First-principles data

GGA-PBEsol predicts that rhombohedral BaSrTe2O8 (R-3) has a lowest zone-centre optic mode frequency (negative when imaginary) of -39.47 cm-1, an ε_∞ (isotropic average) of 3.417, a long-wavelength index of refraction (isotropic average) of 1.848 and an extraordinary minus ordinary refractive index of -0.060.
SevenNet-l3i5 (machine-learned potential) gives trigonal LaYCN2O2 (P3m1) an elastic tensor component C44 of 16.40 GPa, a polycrystalline Poisson's ratio ν (Hill average) of 0.380, a longitudinal wave speed c_L in a polycrystal of 5.678 km s⁻¹, a speed of sound (shear waves, polycrystal) of 2.497 km s⁻¹ and an elastic Debye temperature θ_D of 336.4 K.
MACE-MPA-0 (machine-learned potential) gives monoclinic PbCd3S4 (Cm) (under biaxial strain of +3% in the (100) plane) a mean atomic volume of 28.7 A^3/atom.
r2SCAN meta-GGA gives tetragonal Na2Ag2Br3I (P4/mmm) a formation energy per atom of -1.14 eV/atom.
r2SCAN meta-GGA predicts that tetragonal Ga3BN2P2 (P-4m2) has a formation energy per atom of -0.38 eV/atom.
HSE06 hybrid DFT gives monoclinic Y4VP2Se (P2/m) a theoretical band gap of 0.00 eV.
optB88-vdW gives TiWCrC3 (P3m1) (on the lattice of TiWTaC3) a density of states within about 0.2 eV of the Fermi energy of 0.403 states/eV per atom, a spin polarization around the Fermi energy of 12.85 % and a maximum local spin moment of 2.144 μB.
HSE06 hybrid DFT predicts that orthorhombic MgCu2SiS4 (Pmn2_1) ((001) biaxial strain, ε_∥ = +1.5%, ε_⊥ = 0) has a theoretical smallest direct gap of 2.968 eV. In the lab, unstrained MgCu2SiS4 (orthorhombic, Pmn21) shows a band gap of 3.2 eV.